First-principles data

[DFT-PBE] Ru5CuAl6 (Cmmm): density of states within about 0.4 eV of the Fermi level = 0.489 states/eV per atom
[DFT-PBEsol] ThPt (Cmcm): density of states within about 0.2 eV of the Fermi level = 0.694 states/eV per atom, mean Fermi velocity = 5.140 10⁵ m/s, shear modulus (Hill average) = 28.59 GPa, Young's modulus (Hill average) = 80.15 GPa, Poisson's ratio (Hill average) = 0.402, longitudinal speed of sound in a polycrystal = 3.425 km/s